Calculated properties

DFT-r2SCAN predicts that K3Sc2Sb3 in C2/m has a volume per atom of 33 Å3/atom.

DFT-HSE06 gives KOH·2H2O in Pmm2, no. 25 a calculated smallest direct band-gap energy E_g,dir of 6.21 eV.

DFT-r2SCAN predicts that RhVO4H in P2/m, no. 10 has a calculated E_g of 0.0 eV.

DFT-r2SCAN predicts that CoMnFeTaO6 in R3, no. 146 has a density of 6.86 g/cm^3 and a cohesive energy of 5.87 eV per atom.

DFT-r2SCAN predicts that RbLaMg4As4 in C2/c has a density of 4.02 g/cm^3, an energy relative to competing phases of 15 meV/atom and a cohesive energy of 3.31 eV per atom.

DFT-PBE predicts that Mn2WSi in Fm-3m, no. 225 has a ΔH_f of -0.3 eV per atom.

DFT-r2SCAN gives AlB2-type hafnium diboride in P6/mmm, no. 191 a bulk modulus B_0 of 257 GPa. In experiments on it, the bulk modulus is 222 GPa.

DFT-PBEsol predicts that acanthite silver sulfide has a density of 7.40 g/cm^3. Experiment gives it a density of 7.3 g/cm³ (acanthite, specific gravity).